We ran PBEsol ΔSCF on r2SCAN+rVV10 geometries on a C atom (in C3H10NOSi; bonded to 3 H and N; one of 2 alike) of the adsorbed product of the step O-SiMe2(NMe2)* + H2O → O-SiMe(NMe2)(OH)* + CH4 (earlier: SiMe2(NMe2)2 binds at O-H and loses NMe2 as HNMe2) on SiO2(101) (α-cristobalite, single SiOH: 4.9 nm⁻²) (0.61 nm⁻² coverage) (remark: not checked against measurements; the product may have lower forms) and found that its carbon 1s core-level shift (CLS) vs. the C atom with 3 H and one N as nearest neighbours in the free SiMe2(NMe2)2 molecule is 0.04 eV.